Computed values

HSE06 predicts that MgCu2SiS4 (Pmn21) has a calculated widest gap near the Fermi level of 3.116 eV and a calculated gap between filled and empty levels of 3.116 eV. In experiments on it, the band gap is 3.2 eV (orthorhombic).

r²SCAN gives Ta substituting for Ti in TiFe4In (F-43m) (1 in 4) (remark: doubtful) a lattice constant a of 6.913 Å, a mean distance from the doped site to its 16 nearest neighbours of 2.897 Å and a change in volume per atom of 0.019 %.

HSE06 gives BaIrRhP2(100) surface (No. 119) (3.9 Å thick film) a density of states within about 0.2 eV of the Fermi level of 0.897 states/eV per atom.

AM05 predicts that Cd substituting for Na in NaGaCl4 (P212121) (1 in 4) (remark: doubtful: it includes the strain energy of another functional's geometry) has a substitution energy of 3.38 eV.

GGA-PBEsol predicts that ScNbCo2(110) surface (No. 123) (4.3 Å thick film) has a density of states within about 0.2 eV of the Fermi level of 0.872 states/eV per atom and a largest spin moment on one atom of 0.000 μB.

r²SCAN predicts that InGaAs2 (Cmmm) has a bulk modulus of 59 GPa.

PET-OMat-S (machine-learned potential) gives BaIrRhCu (No. 160) an elastic constant C44 of 9.25 GPa and a Poisson's ratio (Hill average) of 0.338.

r²SCAN predicts that α-RhBi2(001) surface (9.3 Å thick film) has a calculated band gap of 0.00 eV. In the lab, bulk RhBi2 (phase not stated) shows a band gap of 0 eV (a metal, no gap).

N12 predicts that Mg2ZnHgSi4As8 (No. 6) has a bulk modulus of 59 GPa.

r²SCAN+D3(BJ) predicts that In2Al5GaSe4S4 (No. 8) has a volume of 24.2 Å³/atom.

r²SCAN gives a 2D form of Ti2Sn2SSe7 (No. 8) (number of layers: 2) a calculated band gap of 0.00 eV.

BEEF-vdW gives a Ni_{Ga}⁰ center in Fe2IrCo2NiGa2 (No. 115) (32-atom supercell) (remark: doubtful) a net spin moment of the cell of 35.45 μB.

GGA-PBEsol predicts that SrAg2SeTe(11-20) surface (No. 156) (4.5 Å thick film) has an electron affinity of 3.06 eV.

r²SCAN gives a 2D form of SiP (No. 160) (1L nanosheet) a mean electron effective mass of 0.24 m_e.

HSE06 gives Gd2BiO2 (I4/mmm) a density of states within about 0.4 eV of the Fermi level of 0.111 states/eV per atom, a spin polarisation near the Fermi level of -1.16 % and a largest spin moment on one atom of 6.862 μB.

rVV10 gives TiSn4S5Se5 (No. 8) a formation energy of -0.54 eV/atom.